Computed values

trigonal BaMgO<sub>2</sub> (space group P3<sub>1</sub>21, #152) by r2SCAN+U => bulk modulus K 86 GPa
Cs5Sc4O8 (space group Cmmm) by r2SCAN+rVV10 => G 9 GPa, E 22 GPa
orthorhombic Ta<sub>7</sub>PtB<sub>8</sub> (space group Pmmn, #59) by r2SCAN meta-GGA => G 205 GPa, E 501 GPa
Co5Ni2Pt5 (space group P4/mmm), (111) surface by r2SCAN meta-GGA => γ<sub>surf</sub> 2.18 J/m2
antiperovskite Co<sub>3</sub>AlC by r2SCAN meta-GGA => largest atomic magnetic moment 0.99 μ_B, spontaneous magnetization 0.65 T, unsigned degree of spin polarisation at E<sub>F</sub> 5 %, magnetic energy difference ΔE = E<sub>other</sub> − E<sub>FM</sub> (lowest-energy other order) 19.3 meV per magnetic atom
hexagonal ScWC<sub>2</sub> (space group P6<sub>3</sub>/mmc, #194) by r2SCAN meta-GGA => calculated density 9.47 g/cm^3, energy relative to the most stable decomposition products -28 meV per atom, cohesive energy per atom 7.29 eV per atom, total DOS at the Fermi energy 0.40 per eV per atom
orthorhombic Na<sub>2</sub>SiTeSe<sub>2</sub> (space group Cmc2<sub>1</sub>, #36) by r2SCAN meta-GGA => calculated density 3.21 g/cm^3, energy relative to the most stable decomposition products 70 meV per atom, cohesive energy per atom 3.21 eV per atom
orthorhombic Gd<sub>2</sub>CrMo<sub>2</sub>O<sub>12</sub>(1 1 0) slab (space group Pba2, #32) by the study of adsorption in HSE06 (starting from r2SCAN's structures) => HSE06 ΔE<sub>ads</sub>(H) -1.40 eV
orthorhombic K<sub>4</sub>Ba<sub>4</sub>Bi<sub>4</sub>HfSn<sub>3</sub>O<sub>24</sub> (space group Fmmm, #69) by r2SCAN meta-GGA => G 93 GPa, E 227 GPa
chrysoberyl (beryllium aluminate), Na in an interstitial position (Na<sub>i</sub>) by r2SCAN, against HSE06's band edges => donor ionization energy 1.14 eV, deepest defect energy level (above the VBM or below the CBM, whichever is closer) 1.14 eV
monoclinic ordered RuSb<sub>0.25</sub>As<sub>0.75</sub> (space group Pm, #6), H in an interstitial position (H<sub>i</sub>) by r2SCAN meta-GGA (remark: in a cell of 16 atoms) => single-atom hydrogen binding energy in the host -0.37 eV, ΔV on adding one H atom 5.7 Å3
tetragonal Li<sub>4</sub>Sn (space group I4/m, #87) by r2SCAN+rVV10 => volume per atom 18.1 A^3/atom
monoclinic Hf<sub>3</sub>ZrO (space group Cm, #8) by r2SCAN meta-GGA => calculated density 11.49 g/cm^3, energy relative to the most stable decomposition products 59 meV per atom, cohesive energy per atom 6.67 eV per atom, total DOS at the Fermi energy 0.53 per eV per atom
ReAg63Al8 (space group I4/mmm), (301) surface, slab: large by learned potential, on a structure that it relaxed and DFT didn't => H<sub>2</sub>O adsorption energy E<sub>ads</sub> by machine-learned force field (MLFF-optimised geometry, not re-optimised with DFT) -0.50 eV, NH<sub>3</sub> adsorption energy E<sub>ads</sub> by machine-learned force field (MLFF-optimised geometry, not re-optimised with DFT) -0.87 eV, MLIP adsorption energy difference (H<sub>2</sub>O minus NH<sub>3</sub>) on an MLIP-relaxed structure without DFT relaxation 0.37 eV
trigonal InRe<sub>3</sub>N<sub>6</sub> (space group P3<sub>1</sub>, #144) by r2SCAN meta-GGA => volume per atom 11.8 A^3/atom
hexagonal PtReN<sub>2</sub> (space group P-6m2, #187), rich: N by r2SCAN meta-GGA => E<sub>surf</sub> for the lowest-energy termination of the most easily formed face in the N-rich limit 2.65 J/m2, work function of the most stable termination of the lowest-energy surface in the N-rich limit 4.87 eV
orthorhombic MgRh<sub>2</sub>IrGaGe (space group Pnma, #62) by r2SCAN meta-GGA => magnetic moment per atom 0.00 Bohr magnetons per atom
M-YTaO4 (space group C2/c) by r2SCAN meta-GGA => magnetic moment per atom 0.00 Bohr magnetons per atom
cubic Hf<sub>10</sub>Nb<sub>6</sub>C<sub>15</sub> (space group Im-3m, #229) by r2SCAN meta-GGA => volume per atom 12.3 A^3/atom
tetragonal CaSn<sub>2</sub>Te<sub>3</sub> (space group P4/mmm, #123) by r2SCAN meta-GGA => magnetic moment per atom 0.00 Bohr magnetons per atom
monoclinic niobium pentoxide (space group C2/m, #12) by HSE06 hybrid DFT => theoretical min. direct gap 4.14 eV; vs measured: Nb2O5 (orthorhombic, Pbam): band gap = 3.5 eV
trigonal SnGe<sub>8</sub>As (space group P-3m1, #164) by r2SCAN+rVV10 => volume per atom 23.8 A^3/atom
K8HfNb7O24 (space group R3m) by r2SCAN meta-GGA => ΔE<sub>f</sub> -2.77 eV per atom
monoclinic silver nickelate (space group C2/m, #12) by r2SCAN meta-GGA => Wulff area ratio A<sub>hkl</sub>/A<sub>total</sub> for the dominant form 65 %
cubic BaPd (space group Fm-3m, #225) by r2SCAN+rVV10 => ΔE<sub>f</sub> -0.42 eV per atom
orthorhombic Li<sub>6</sub>Zn<sub>3</sub>Ga<sub>2</sub>WS<sub>12</sub> (space group P222, #16) by HSE06 hybrid DFT => theoretical min. direct gap 1.15 eV
trigonal Ti<sub>9</sub>C<sub>4</sub>O<sub>2</sub> (space group P-3c1, #165) by r2SCAN meta-GGA => calculated density 4.86 g/cm^3, energy relative to the most stable decomposition products 91 meV per atom, cohesive energy per atom 6.52 eV per atom, total DOS at the Fermi energy 0.69 per eV per atom
MgCO3 (space group Pnma), (100) surface by DD-RSH-CAM, as a correction to r2SCAN+rVV10 => IP (DD-RSH-CAM) 10.24 eV, DD-RSH-CAM electron affinity 0.61 eV
tetragonal K<sub>2</sub>Ni<sub>4</sub>CuSn<sub>3</sub> (space group I4/mmm, #139) by r2SCAN+rVV10 => magnetic moment per atom 0.00 Bohr magnetons per atom
rhombohedral Cd<sub>3</sub>(OH)<sub>2</sub>Br<sub>2</sub>Cl<sub>2</sub> (space group R-3m, #166) by HSE06+D3 => magnetic moment per atom 0.00 Bohr magnetons per atom
orthorhombic Pd<sub>2</sub>CuAs<sub>6</sub> (space group Pca2<sub>1</sub>, #29) by r2SCAN meta-GGA => magnetic moment per atom 0.00 Bohr magnetons per atom
monoclinic strontium orthoborate (space group C2/c, #15), no spin by r2SCAN meta-GGA => calculated density 4.22 g/cm^3, cohesive energy per atom 6.26 eV per atom